According to optB88-vdW//rev-vdW-DF2, CCCCC* → CCC* + C2* on Al-terminated RuAl(100) (remark: not checked against measurements) has an energy change of the surface reaction, each species adsorbed on its own of 0.96 eV.
According to DD-r²SCAN, an O vacancy defect in cubic yttrium oxide (total magnetic moment 0 μB for q = +2 and 1 μB for q = +1) (remark: the host also self-traps holes; such values missed their lab check) has an E_em^vert (h⁺ capture, initial q = +1) of 2.60 eV and an E_opt (vertical), hole photoionization to the valence band from charge +2 of 4.73 eV.
According to ωB97M-V//r²SCAN+rVV10, an inhibitor layer of acetic acid (bound by AcOH + OH* → C2H3O2* + H2O) on hydroxylated monoclinic ZrO2 (-111) surface with a bridging OH density of 4.5 nm⁻² (A = 1.33 nm² per cell) (remark: r2SCAN+rVV10 missed its lab check on layers' densities and losses) has a differential adsorption reaction energy per molecule, 0 → 0.8 molecules/nm² (negative = exothermic) of -1.16 eV, a differential adsorption reaction energy per molecule, 0.8 → 1.5 molecules/nm² (negative = exothermic) of -1.19 eV, a differential adsorption reaction energy per molecule, 1.5 → 2.3 molecules/nm² (negative = exothermic) of -1.22 eV, a differential adsorption reaction energy per molecule, 2.3 → 3 molecules/nm² (negative = exothermic) of -0.59 eV, a differential adsorption reaction energy per molecule, 3 → 3.8 molecules/nm² (negative = exothermic) of -0.79 eV and a differential adsorption reaction energy per molecule, 3.8 → 4.5 molecules/nm² (negative = exothermic) of -0.36 eV.
At the LAK on r²SCAN geometries level, a Ga atom (neighbours O at 1.83, 1.93 and 2.05 Å; nearest metal Ga at 3.18 Å; 1.82 Å from the defect) with the most spin in its sphere at an O vacancy (charge +1; the missing O was bonded to 3 Ga; nearest metals Ga at 1.8 Å, Ga at 2.1 Å, Ga at 2.6 Å, Ga at 3.1 Å and Ga at 3.1 Å) in amorphous Ga-Zn oxide (Ga:Zn = 5:1) (remark: not checked against measurements; a learned potential made the glass; the isotropic part lacks core polarization; this form is never the stable one in HSE06) shows a Ga-69 isotropic HFCC of 4417 MHz, a smallest-magnitude principal component of the ⁶⁹Ga HFC tensor of 4341 MHz, an intermediate-magnitude ⁶⁹Ga A-tensor principal component of 4341 MHz and a largest-magnitude principal value of the ⁶⁹Ga hyperfine tensor of 4569 MHz.
According to ωB97M-V without VV10//ωB97X-D3(BJ), gaseous Mo(allyl)3 (name: tris(allyl)molybdenum) (remark: not checked against measurements) has a static electronic polarizability (α_xx + α_yy + α_zz)/3 of 22.0 Å³.
At the r²SCAN on r²SCAN+rVV10 geometries level, a surface Mo atom (bonded to 10 Mo, and to C of the adsorbate; 0.1 Å above the adsorbate-free surface's top heavy atom; one of 2 alike) beside intact adsorbed C2H4 on uncovered (110) face of molybdenum (θ = 0.89 nm⁻²) (remark: at best metastable, as a reacted form is lower) shows a ground-state Bader charge of Mo of 0.14 e and a Bader charge on Mo in the core-hole state, including the charge of the hole of -0.30 e.
According to rev-vdW-DF2//r²SCAN+rVV10, the reaction HfCpCl3 → Hf(C5H5)Cl2* + Cl* (HfCpCl3 = trichloro(cyclopentadienyl)hafnium) at a full inhibitor layer of bis(dimethylamino)dimethylsilane (bound by SiMe2(NMe2)2 → SiC6H17N2* + ½ H2; 1.9 per nm²) on clean (0001) facet of Ru (A = 1.57 nm² per cell) (remark: not checked against measurements; the inhibitors move aside, over an unknown barrier) has a reaction energy to the adsorbed products, relative to the separated reactants of -0.91 eV.
At the TASK level, O vacancy in the vicinity of the a-In3GaZn2O8/a-HfO2 interface (site in the amorphous In3GaZn2O8 film, 2.9 Å off interface 1, bonds to 2 gallium and 2 indium) (remark: one site in one model; the glass itself may hold the carrier; includes a wider rearrangement of the stack; not converged with the cell's size; a lower structure may be missing; the same calculation in HSE06 missed its lab check) shows a (+2/0) charge transition level above the VBM of amorphous In3GaZn2O8 of 2.02 eV.
According to r²SCAN+rVV10, an N atom (in C6H17HfN2; bonded to 2 C and Hf; one of 2 alike) of the adsorbed product of the step O-Hf(NEtMe)3* + H2 → O-HfH(NEtMe)2* + HNEtMe (earlier: Hf(NEtMe)4 binds at O-H and loses NEtMe as HNEtMe) on OH-terminated α-cristobalite SiO2(101) bearing 4.9 single Si–OH groups per square nanometer (θ = 0.61 nm⁻²) (remark: the product may have lower forms) has a smallest bonded N–C distance of 1.45 angstrom, a N-C bond length (max) of 1.46 angstrom, a bond distance R(N–Hf) of 2.01 angstrom and a height above the topmost non-hydrogen atom of the adsorbate-free surface of 2.5 angstrom.
At the r²SCAN level, a Zn atom (bonded to 4 O; 3.52 Å from the defect) at an O vacancy holding one H (charge +1; as H on metal; the missing O was bonded to 1 In and 3 Zn; nearest metals Zn at 1.7 Å, In at 2.2 Å, Zn at 2.4 Å, Zn at 2.5 Å and In at 3.3 Å) in In-Zn-O in the amorphous phase (In:Zn at. ratio 1:1) (remark: not checked against measurements; a learned potential made the glass; without the cell's charged background, about 0.2 eV higher per unit of positive charge; with the core hole its sign may differ) shows an initial-state ΔBE(Zn 1s) vs. the Zn mean in the defect-free film of 0.10 eV and an initial-state Zn 1s core-level shift (CLS) from the same atom's binding energy in the pristine structure of 0.01 eV.
According to LAK on r²SCAN geometries, an O atom (bonded to 1 In, 1 Ga and 1 Zn; 3.68 Å from the defect) at interstitial H (charge -1; as a hydroxyl; nearest metals In at 2.3 Å, Zn at 2.5 Å, In at 2.6 Å, Zn at 2.8 Å and In at 2.9 Å) in amorphous In-Ga-Zn oxide (In:Ga:Zn = 4:2:3) (remark: such values missed their lab check; a learned potential made the glass; metals trap two of the electrons, and in HSE06 such forms are almost never as stable as charge +1; includes a lasting rearrangement of the glass) has a ¹⁷O quadrupole coupling constant (C_Q) of 5.04 MHz.
At the r²SCAN-D4/SMD//B3LYP-D4 level, the aqueous cleavage of the B-O bond of B(OH)2-OB(OH)2 (a cluster model of B2O3) by HF with H3O⁺ (3 further explicit waters, etchant at 1 mol/L, its parts already together, associative path) (remark: this method missed its lab check; in ωB97M-V/SMD it lies below a neighboring minimum, so is no barrier from that side) shows a free energy of the second transition state (2 hydrogen transfers) with respect to the isolated reactants at 25 °C of 14.8 kJ mol⁻¹.
At the GGA-PBEsol level, wurtzite Al0.67Sc0.33N with Ga on 50% of the cation sites (stress-free, one quasi-random Ga24Sc16Al8N48 cell) (remark: the same calculation in r2SCAN+rVV10 missed its lab check) shows an ε_∞ perpendicular to c of 6.01 and an electronic contribution-only relative permittivity ε_∞,33, 3 ∥ c of 6.26.
According to ωB97M(2)//PBE0-D3(BJ), the gas-phase reaction GeH3(OMe) → GeH4 + HCHO (remark: not checked against measurements; a structure keeps a stray imaginary mode) has a ΔH‡_298K for a single step of 286.4 kJ mol⁻¹.
At the LAK on r²SCAN geometries level, an O atom (neighbours Ga at 1.82 Å (which has 4 O), Ga at 1.89 Å (3 O), Zn at 1.99 Å (4 O); 2.87 Å from the defect) at an O vacancy holding one H (charge 0; as H on metal; the missing O was bonded to 2 Ga and 1 Zn; nearest metals Ga at 1.8 Å, Ga at 2.1 Å, Zn at 2.4 Å, Ga at 3.6 Å and Ga at 3.6 Å) in amorphous Ga-Zn oxide (Ga:Zn = 2:1) (remark: a learned potential made the glass; it may ionize in a larger cell; this form is never the stable one in HSE06) shows an atomic s spin population ρ_s in the PAW sphere of 0.013 electrons and a p-orbital spin population in the atom's PAW sphere of 0.040 electrons.
According to LAK on r²SCAN geometries, an O atom (bonded to 3 In; to 3 In and 1 Zn without the defect; 3.34 Å from the defect) at interstitial H (charge +1; as a hydroxyl; nearest metals Ga at 2.5 Å, In at 2.7 Å, Zn at 3.0 Å, In at 3.2 Å and Ga at 3.6 Å) in amorphous InGaZnO4 (cooled at 270 K/ps) (remark: such values missed their lab check; a learned potential made the glass) has a ¹⁷O quadrupole coupling constant (C_Q) of 3.00 MHz.